colquiriite-type LiSrAlF6 / r2SCAN+rVV10 / formation energy -3.90 eV per atom
SmCdSn in P-62m / r²SCAN / formation energy -0.57 eV per atom